Simulation summary

* YCoFeO5 (P21/c): r²SCAN+U shifted to the HSE06 gap long-wavelength limit of the optical refractive index n_∞ 2.50, ε_inf 6.26, real part of the complex refractive index at 589 nm 2.99, zero-frequency electronic birefringence Δn(0) 0.310, birefringence at 589 nm 0.894, direct absorption onset at α = 1 μm⁻¹ 2.12 eV
* BaAuAl3 (No. 63): r2SCAN meta-GGA bulk modulus 65 GPa
* Pd8ZnIn2 (No. 12): r2SCAN meta-GGA interband part of Im ε(ω) at a photon energy of 0.5 eV 68, interband part of Im ε(ω) at a photon energy of 0.75 eV 41, interband part of Im ε(ω) at a photon energy of 1 eV 35, interband part of Im ε(ω) at a photon energy of 1.25 eV 27, interband part of Im ε(ω) at a photon energy of 1.5 eV 23, interband part of Im ε(ω) at a photon energy of 2 eV 17
* SrMnAsF (No. 129): r2SCAN meta-GGA electron effective mass in the ab plane 1.8 m₀, electron effective mass along c 21 m₀
* Sr2NiPt (No. 38): r2SCAN meta-GGA average partial charge on strontium by Bader partitioning 1.28 e, average partial charge on nickel by Bader partitioning -0.85 e, average partial charge on platinum by Bader partitioning -1.71 e
* TiTa3Cr8 (No. 160): r2SCAN meta-GGA magnetic moment per atom 0.0 μB/atom
* HoIrSn (No. 189): r2SCAN meta-GGA (remark: 4f levels left out) calculated energy band gap 0.0 eV
* VMoB2 (Pmc21): r2SCAN meta-GGA average volume per atom 10 Å^3/atom